First-principles data

amorphous InGaZnO4, O atom (bonded to 2 In and 1 Ga; 3.72 Å from the defect) at an O vacancy holding one H (charge +1; as H on metal; the missing O was bonded to 2 In, 1 Ga and 1 Zn; nearest metals In at 2.0 Å, Zn at 2.1 Å, Ga at 2.2 Å, In at 2.8 Å and Zn at 3.2 Å); HSE06 on r²SCAN geometries (remark: such values missed their lab check; a learned potential made the glass); ¹⁷O quadrupole coupling constant (C_Q) 5.76 MHz